DFT results

At the r²SCAN+rVV10 level, the reaction [C2H5O]* + MoOCl4 → Cl* + [C2H5O]MoOCl3 at a full inhibitor layer of ethanol (bound by EtOH + OH* → C2H5O* + H2O; 5.4 per nm²), less one molecule per cell, on amorphous Al$_{2}$O$_{3}$ with 7.2 OH per 100 Å² of surface (1.11 nm² periodic slab model) (remark: not checked against measurements; one patch of a glass that a learned potential made; the slab has a lower form) shows an E(separated products) − E(separated reactants) of 0.38 eV.